Calculated properties

Compound, Symmetry, Theory, Energy of formation [eV/atom]
Ag2Cs2Se4Ti, #21, r²SCAN, -1.12